First-principles data

compound	space group	system	functional	remark	²⁷Al isotropic hyperfine coupling constant [MHz]	b(²⁷Al) = (A∥ − A_iso)/2 [MHz]
wurtzite AlN	P6₃mc	Pt substituting for Al, charge +2, spin 1/2, about Cs symmetry, nucleus: Al with 4 N at 1.86 to 1.90 Å, 3.23 Å from the atom with the most spin, mean of 2 alike	PBEsol on HSE06 geometries	the isotropic part lacks core polarization	7.34	1.89
theta-Al₂O₃	-	defect pair of an O monovacancy and an O monovacancy, charge +1, spin 1/2, on the O site with 3 Al at a mean 1.83 Å and the O site with 3 Al at a mean 1.79 Å, about C1 symmetry, nucleus: Al with 3 O at 1.77 to 1.82 Å, 2.62 Å from the atom with the most spin	DD-PBE0 on HSE06 geometries	this charge is never the stable one; the isotropic part lacks core polarization	129	8.03